{"formula": "ilmenite-type MgO3Sn", "sg": "#148", "xc": "HSE06+BSE", "refractive index at 589 nm including excitonic effects": 1.992}
{"formula": "wurtzite AlN", "sg": "P63mc", "case": "-1.2% biaxial strain in the (10-10) plane", "observed": "unstrained AlN (wurtzite, P63mc): refractive index = 2.2 (300 K)", "xc": "HSE06+BSE", "refractive index at 589 nm including excitonic effects": 2.217}
{"formula": "MgAl2O4 spinel", "sg": "Fd-3m", "case": "+0.8% uniaxial strain along [110]", "observed": "unstrained MgAl2O4 (Fd-3m): refractive index = 1.72 (mean index)", "xc": "HSE06+BSE", "refractive index at 589 nm including excitonic effects": 1.777}
{"formula": "orthorhombic BGa2N5Sc2", "sg": "#44", "xc": "HSE06+BSE", "refractive index at 589 nm including excitonic effects": 2.537}
{"formula": "MgTe", "sg": "F-43m", "case": "-1.2% uniaxial strain along [110]", "xc": "HSE06+BSE", "refractive index at 589 nm including excitonic effects": 2.754}
{"formula": "monoclinic AgBO2", "sg": "#15", "xc": "G0W0+BSE", "refractive index at 589 nm including excitonic effects": 1.961}
{"formula": "rhombohedral Ga2O3", "sg": "#148", "case": "pressure: 3 GPa", "observed": "Ga2O3 (β, C2/m) at ambient pressure: refractive index = 1.95 (at 589 nm)", "xc": "HSE06+BSE", "refractive index at 589 nm including excitonic effects": 2.006}
{"formula": "orthorhombic PbS2Zn", "sg": "#31", "xc": "HSE06+BSE", "refractive index at 589 nm including excitonic effects": 2.991}